Calculated properties

When a freestanding Hf0.5Zr0.5O2 membrane with (100) faces and 8 cation layers, derived from the tetragonal P42/nmc polymorph (indexed on a 3.6 × 3.6 × 5.2 Å cell, Hf and Zr in alternate planes, with 2 × (O replaced by 2 F) on each face per 37 Å² cell) is calculated with r2SCAN+rVV10 (remark: not checked against measurements; it may have no barrier to the lower form; only metastable), the bulk-referenced out-of-plane strain between cation planes 1 and 2 (labeled from the surface, two-face average) is -4.7 %, the bulk-referenced out-of-plane strain between cation planes 2 and 3 (labeled from the surface, two-face average) is 1.4 %, the bulk-referenced out-of-plane strain between cation planes 3 and 4 (labeled from the surface, two-face average) is -1.0 % and the bulk-referenced out-of-plane strain between cation planes 4 and 5 (labeled from the surface, two-face average) is 1.0 %. We ran ωB97M-V/SMD//B3LYP-D4 on Si–C scission (cluster: Si(CH3)3-CH3, model for: low-k OSG, etchant: HF, solvent: water) (3 further explicit waters, etchant at 1 mol/L, direct path with no adduct) (remark: this method missed its lab check) and found that its gas-phase electronic term ΔE‡_gas of the Gibbs energy of activation at 25 °C is 197.9 kJ mol⁻¹, its implicit-solvent correction to the activation free energy at 25 °C is -78.4 kJ mol⁻¹, its ΔZPE term of the free-energy barrier ΔG‡ at 25 °C is -3.3 kJ mol⁻¹, its ΔH‡_thermal (25 °C, excl. ZPE) is 3.4 kJ mol⁻¹ and its entropy correction (-TΔS) to the Gibbs activation energy at 25 °C is 41.5 kJ mol⁻¹. We ran HSE06 on r2SCAN+rVV10 geometries on t-KNbO3, 180° domain wall, (110) wall plane (at -1% biaxial strain across the polar axis) (remark: not checked against measurements) and found that its DW energy is 19.2 mJ/m². We ran rev-vdW-DF2 with spin-orbit coupling on multilayer MoSe2 with 5 layers in AbA–BcB–CaC–AbA–BcB registry (sites lettered from the bottom, anions in capitals) (remark: not checked against measurements) and found that its E_CBM(0.56 Γ→K) − E_vac (top side) is -4.446 eV, its wavefunction weight on layer 1 from the bottom at the conduction band edge Ec is 27 %, its wavefunction weight on layer 2 from the bottom at the conduction band edge Ec is 40 %, its wavefunction weight on layer 3 from the bottom at the conduction band edge Ec is 24 %, its wavefunction weight on layer 4 from the bottom at the conduction band edge Ec is 8 % and its wavefunction weight on layer 5 from the bottom at the conduction band edge Ec is 2 %. We ran r2SCAN on r2SCAN+rVV10 geometries on a free-standing (111) film of 5 cation layers cut from rhombohedral (R3) HfO2 (indexed on a 5.1 × 5.1 × 5.1 Å cell, 1×2 cell, with 1 × (O²⁻ added on the positive face and O²⁻ taken off on the negative face) per 88 Å² cell, faces named by its polarization as cut) (remark: not checked against measurements; the film left that phase as it relaxed, and what it became depends on the search) and found that its surface excess energy per unit area relative to the parent crystal, averaged over both sides is 0.931 J/m², its energy with respect to the bulk monoclinic (P21/c) phase is 459.6 meV per cation and its vacuum-level shift on going from the negatively to the positively polarised face is 0.02 eV. We ran rev-vdW-DF2//r2SCAN+rVV10 on the reaction Si-H* + Si2H6 → Si-SiH3* + SiH4 on Si(100)-2×1:H, with a single H on every dimer atom (1.18 nm² cell) (remark: not checked against measurements) and found that its reaction energy from the separated reactants to the adsorbed products is -0.47 eV, its energy of the separated products relative to the separated reactants is -0.32 eV and its energy cost of desorbing the volatile by-product is 0.15 eV. When a free pair of neutral helium and tantalum atoms (lowest electronic state found) is calculated with scalar-relativistic r2SCAN, the highest occupied molecular orbital energy at a separation of 0.35 Å is -4.11 eV, the highest occupied molecular orbital energy at a separation of 0.4 Å is -3.80 eV, the highest occupied molecular orbital energy at a separation of 0.45 Å is -4.99 eV, the highest occupied molecular orbital energy at a separation of 0.5 Å is -5.03 eV, the highest occupied molecular orbital energy at a separation of 0.6 Å is -4.71 eV and the highest occupied molecular orbital energy at a separation of 0.7 Å is -4.40 eV. When Ir_Mo at the 1/2⟨111⟩ screw dislocation in Mo (space group No. 229) (Burgers vector 1/2⟨111⟩, line along ⟨111⟩, one defect per 8.1 Å of line) is calculated with DFT (PBEsol) (remark: the same calculation in r2SCAN missed its lab check in other metals), the Eb to the dislocation, positive if attractive is 0.83 eV. When a Mo dopant on a B site (MoB) in cubic BP (charge +1, 2 unpaired electrons, no free-carrier scattering, 1e20 defects/cm³, 300 K, relaxation-time approximation) is calculated with PBEsol (partly with r2SCAN force constants) + T-matrix and Boltzmann transport (remark: the same calculation in r2SCAN missed its lab check on dopants that give free carriers; leaves out scattering by the defect's spin or reorientation; from a small supercell, whose images affect the defect strongly), the cut-off frequency below which phonon modes account for 50% of the lattice heat conduction is 4.8 THz and the cutoff phonon mean free path for 50% accumulation of κ_lat is 120 nm. When the etch step (*Ge)3GeH + HBr(g) → (*Ge)3GeBr + H2(g) (HBr replacing H) on (111) surface of germanium with every outermost atom terminated by a single hydrogen atom (1.25 nm² cell) is calculated with HSE06-D3(BJ)//r2SCAN+rVV10 with a ωB97M-V cluster correction (remark: not checked against measurements), the adsorption energy ΔE_ads of the unreacted species (more negative = more strongly bound) is -0.14 eV, the energy of the separated products relative to the separated reactants is -0.91 eV, the final-state energy relative to the separated reactants (products still adsorbed) is -0.95 eV and the energy required to desorb the volatile reaction product is 0.05 eV. We ran rev-vdW-DF2 on a 2-atom W cluster on bare α-Al2O3(0001) (unreacted with the surface) (remark: the same calculation in r2SCAN+rVV10 missed its lab check; the heaped form may be barely stable, or a saddle) and found that its energy of the heaped or upright form less the flat-lying form is 1.27 eV. We ran rev-vdW-DF2//r2SCAN+rVV10 on the reaction [C2H3O2]* + Ru(PhEt)(Et-chd) → [C2H3O2]Ru(PhEt)* + Et-chd (Ru(PhEt)(Et-chd) = (1-ethyl-1,4-cyclohexadiene)(ethylbenzene)ruthenium) at a full inhibitor layer of acetic acid (bound by AcOH → C2H3O2* + ½ H2; 5.6 per nm²) on pristine TiN(100) (1.78 nm² cell) (remark: not checked against measurements; from a constrained structure, not a true saddle; its electronic state is in doubt) and found that its energy barrier with respect to the adsorbed state is 5.32 eV. When Ge-doped tetragonal Hf0.5Zr0.5O2 (P42/nmc) with 6.25% of the cation sites substituted (clamped to the polar phase's (001) plane at -3% biaxial strain, in its own lowest orientation, one quasi-random Hf15Zr15Ge2O64 cell) is calculated with DFT-LDA (remark: the same calculation in r2SCAN+rVV10 missed its lab check; the tetragonal cell is distorted, and is tetragonal only on average), the energy referenced to the polar Pca21 film is -37.5 meV per formula unit. We ran a collision-limit estimate on ωB97M(2)//PBE0-D3(BJ) on the gas-phase reaction PdI2 → PdI + I (remark: not checked against measurements) and found that its log10 of an upper bound on the high-pressure rate constant in s⁻¹ at 200 °C is -3.5, its log10 of an upper bound on the high-pressure rate constant in s⁻¹ at 300 °C is -0.1 and its log10 of an upper bound on the high-pressure rate constant in s⁻¹ at 400 °C is 2.3. We ran transition-state theory with Eckart tunneling on ωB97M-V//ωB97X-D3(BJ) (ωB97X-V for some structures) on the gas-phase reaction MoOF4 + cyclo[OSiH2OSiH2OSiH2OSiH2] → MoO(OSiH2OSiH2OSiH2OSiH2F)F3 (second reactant: a molecular model of a siloxane ring of four Si; surface modeled: silica) (remark: not checked against measurements) and found that its log10 rate constant (cm3 molecule-1 s-1, 100 °C, high-P limit) is -18.0, its log10 rate constant (cm3 molecule-1 s-1, 200 °C, high-P limit) is -17.4, its log10 rate constant (cm3 molecule-1 s-1, 300 °C, high-P limit) is -17.0 and its log10 rate constant (cm3 molecule-1 s-1, 400 °C, high-P limit) is -16.6. When the reaction HBr(g) → HBr(surface, split or whole) on initially bare wurtzite ZnO(10-10), after adsorbing 6.0 HBr per nm² (1.34 nm² cell) is calculated with rev-vdW-DF2//r2SCAN+rVV10 (remark: not checked against measurements; a rebuilt layer, which a real surface needn't reach), the average reaction energy from zero to this coverage is -1.97 eV and the mean ΔE_rxn from 4.5 nm⁻² up to this coverage is -1.16 eV. We ran r2SCAN+rVV10 on the etch step HF(g) → F (on 1 In) + H (on 1 O) (HF splitting its H-F bond, starting over In and O) on hydroxylated bixbyite In2O3(111), with 3.4 bridging OH per nm² (1.78 nm² cell) (remark: not checked against measurements; no saddle was found; the barrier from the intact adsorbed state is unknown) and found that its activation energy Ea referenced to the path's starting point is 0.00 eV. When Cl–H bond scission of HCl* to Cl* + H* over the Al/Rh termination of RhAl(110) is calculated with harmonic transition-state theory on RPBE//rev-vdW-DF2, the lg(k_fwd/s⁻¹) at 200 °C is 10.1, the lg(k_fwd/s⁻¹) at 300 °C is 10.5, the lg(k_fwd/s⁻¹) at 400 °C is 10.7, the log10(k_rev/s⁻¹) at 300 °C, per site at unit coverages is 1.7 and the base-10 logarithm of the reactive sticking coefficient at 300 °C is -3.4. When ethanol adsorbed on clean W(110) surface (1.13 nm² cell) is calculated with optB88-vdW//r2SCAN+rVV10 (remark: not checked against measurements), the molecular E_ads, negative for exothermic adsorption is -1.00 eV. We ran ωB97X-D3(BJ) on gaseous Ru(cod)(CO)2⁺ (doublet, cation of: dicarbonyl(1,5-cyclooctadiene)ruthenium) and found that its shortest Ru–C bond length (central atom to ligand) is 1.933 angstrom, its maximum Ru–C distance (central atom to ligand) is 2.352 angstrom, its C–Ru–C angle is 91 ° and its C-Ru-cod angle is 134 degrees. We ran DD-PBE0 on a peroxide O-O dimer (self-trapped holes, defect charge +2) in amorphous In-Ga-O (3:1 In:Ga) (on atoms within a few Å of an O site at the top of the valence band, originally bonded to In at 2.05 Å, In at 2.14 Å, In at 2.19 Å) (remark: a learned potential made the glass; not checked against measurements, and a related check on crystals missed; one site in one model) and found that its trap depth Ec − Et (0/2+) is 1.38 eV and its trap level Et − Ev (0/2+) is 1.53 eV. When Cu(CF3C(O)CC(CF3)O)* → Cu* + CF3C(O)CC(CF3)O* on θ-CuAl2(001) (Al termination) is calculated with harmonic transition-state theory on optB88-vdW//rev-vdW-DF2 (remark: the same calculation in rev-vdW-DF2 missed its lab check on barriers), the lg(k_fwd/s⁻¹) at 200 °C is 7.7, the lg(k_fwd/s⁻¹) at 300 °C is 8.5 and the lg(k_fwd/s⁻¹) at 400 °C is 9.1. When an interstitial O2 molecule in a-InGaO with In:Ga = 2:1 (at a site beside a void where it rests at charge 0 as a triplet O2 molecule, with O bonded to no metal, and O bonded to In at 2.62 Å) is calculated with hybrid DFT (HSE06) (remark: a learned potential made the glass; not checked against measurements, and a related check on crystals missed; one site in one model), the effective electron correlation energy (U) is -0.12 eV. We ran ωB97M-V without VV10//ωB97X-D3(BJ) on gaseous HfCp2Br2 (name: dibromobis(cyclopentadienyl)hafnium) (remark: not checked against measurements) and found that its α_iso (static, electronic) is 26.6 Å^3.